Computed values

Calculations on NH2 on the OH/H-terminated Si0.5Ge0.5(100) surface (OH on each dimer's Si, H on its Ge, on alternate sides of the row) (coverage 0.82 per nm², reacted: NH3 (with H from the surface, unbound)) with ωB97M-V//r2SCAN+rVV10 (remark: not checked against measurements; one random arrangement of the alloy; other products may be lower) yield a ΔE_ads, reactive, from the gas phase (exothermic < 0) of -2.26 eV.

Calculations on atomic H adsorbed on GaN(0001), with H on three in four of the top Ga atoms (coverage 0.95 per nm², reacted: H2 (with H from the surface, unbound)) with RPBE-D3//r2SCAN+rVV10 (remark: not checked against measurements; the slab has an unscreened polarization field; other products may be lower) yield a ΔE_ads, reactive, from the gas phase (exothermic < 0) of -1.30 eV.

With vdW-DF2, we obtain for H2O2 adsorbed on bare W(110) (coverage 0.88 per nm², reacted: split into 2 × OH (on W), 1 O-O bond opened) (remark: the same calculation in r2SCAN+rVV10 missed its lab check; other products may be lower) a ΔE_ads, reactive, from the gas phase (exothermic < 0) of -5.72 eV.

Calculations on PH3 adsorbed on Ru(0001), with a quarter layer of O in hcp hollows (2×2) (coverage 0.99 per nm², reacted: split into PH2 (on Ru) and H (on Ru), 1 P-H bond opened) with vdW-DF2 (remark: not checked against measurements; other products may be lower) yield a ΔE_ads, reactive, from the gas phase (exothermic < 0) of -0.89 eV.

Calculations on Hf(NMe2)4 adsorbed on hydroxylated monoclinic HfO2(-111), with 2.3 terminal OH, 2.3 bridging OH and 2.3 H2O per nm² (coverage 0.76 per nm², reacted: split into HfC6H19N3 (with H from the surface, on Hf and O) and C2H7N (with H from the surface, unbound), 1 Hf-N bond opened) with r2SCAN+rVV10 (remark: not checked against measurements; other products may be lower) yield a ΔE_ads, reactive, from the gas phase (exothermic < 0) of -4.08 eV.

Calculations on H2O2 on Si(100)-(2×1) bearing a NH2–H pair on every dimer in the same-side (non-alternating) arrangement along the row (coverage 0.85 per nm², reacted: split into OH2 (unbound) and O (on Si), 1 O-O and 1 O-H bonds opened and 1 O-H bond formed) with HSE06-D3//r2SCAN+rVV10 (remark: not checked against measurements; other products may be lower) yield a ΔE_ads, reactive, from the gas phase (exothermic < 0) of -5.82 eV.

With r2SCAN+rVV10, we obtain for O3/TiN(111) (Ti-terminated, clean) (coverage 1.08 per nm², reacted: split into 3 × O (on Ti), 2 O-O bonds opened) (remark: this method missed its lab check; may include a change of the slab's magnetic state; the slab's magnetism is unchecked; the slab's magnetism is probably much exaggerated) a ΔE_ads, reactive, from the gas phase (exothermic < 0) of -19.10 eV.

Calculations on CF2(ads) on clean Al(111) (coverage 0.91 per nm², reacted: split into CF (on Al) and F (on Al), 1 C-F bond opened) with r2SCAN+rVV10 (remark: this method missed its lab check; other products may be lower) yield a ΔE_ads, reactive, from the gas phase (exothermic < 0) of -3.63 eV.